crystal	symmetry	measured	method	elastic constant C44 [GPa]
Pt	Fm-3m	C44 76.5 GPa (fcc)	DFT (PBE)	63.34